Computed values

RPBE//rev-vdW-DF2 predicts that the reaction Sc(cyclo[CCHCHCHCH])* → Sc* + cyclo[CCHCHCHCH]* on Sc/Si-terminated ScSi(010) (axes c < a < b) (remark: the saddle has no imaginary mode on a rigid slab; DFT didn't follow the whole path) has an activation energy from the adsorbed reactant of 1.77 eV.
r2SCAN+rVV10//rev-vdW-DF2 predicts that SiH₃Cl* → SiH₃* + Cl* on Si-terminated PtSi(011) (b < a < c) with 5.1 F nm⁻² preadsorbed (1.58 nm² cell) (remark: the same calculation in rev-vdW-DF2 missed its lab check on clean surfaces' barriers) has an activation energy from the adsorbed reactant of 1.46 eV, a transition-state energy referenced to the vapour-phase reactant of 1.05 eV and a transition-state energy relative to that on the clean surface, both referenced to the gas phase of 0.97 eV.